First-principles data

wurtzite-type ZnS with calcium substituted on 4.17% of the cation sites, unstressed, disorder represented by a single Zn46Ca2S48 quasirandom cell by HSE06 (remark: not checked against measurements) -> piezoelectrically stiffened longitudinal sound velocity along the c axis 5.74 km s⁻¹
wurtzite-type GaN with calcium substituted on 16.7% and zirconium on 16.7% of the cation sites, film orientation (0001), -2% biaxial strain, Ga32Ca8Zr8N48 simulation cell, one quasi-random structure by r2SCAN+rVV10 (remark: not checked against measurements) -> piezoelectrically stiffened longitudinal sound velocity along the c axis 6.99 km s⁻¹
wurtzite-type ZnS with cadmium substituted on 50% of the cation sites, unstressed, disorder represented by a single Zn24Cd24S48 quasirandom cell by r2SCAN (remark: not checked against measurements) -> piezoelectrically stiffened longitudinal sound velocity along the c axis 5.11 km s⁻¹
wurtzite-type ZnS with magnesium substituted on 50% of the cation sites, unstressed, disorder represented by a single Zn24Mg24S48 quasirandom cell by r2SCAN (remark: not checked against measurements) -> piezoelectrically stiffened longitudinal sound velocity along the c axis 6.23 km s⁻¹
wurtzite GaN with Be on 4.17% of the cation sites and Zr on 4.17% of the cation sites, stress-free, one quasi-random Ga44Be2Zr2N48 cell by LDA (remark: not checked against measurements) -> piezoelectrically stiffened longitudinal sound velocity along the c axis 7.95 km s⁻¹
wz-ZnO with Zr and compensating vacancies on 4.17% and 4.17% of the cation lattice sites, respectively, unstressed, disorder represented by a single Zn44Zr2O48 quasirandom cell by LDA (remark: not checked against measurements) -> piezoelectrically stiffened longitudinal sound velocity along the c axis 5.79 km s⁻¹